{"compound": "Si₀.₇₅Ge₀.₂₅(001)/SiO₂ interface with Si₀.₇₅Ge₀.₂₅ pseudomorphically strained to Si", "system": "Si dangling bond (backed by two Si and one Ge, a centre of the Pb family) with B in place of the Si near the interface, 0.9 Å into the Si0.75Ge0.25 from interface 1", "method": "HISS", "remark": "one site in one model; not checked against measurements", "passivation reaction energy (negative if exothermic) exchanging atoms with α-rhombohedral B and Si (Fermi level at mid-gap of Si0.75Ge0.25) [eV]": 0.12}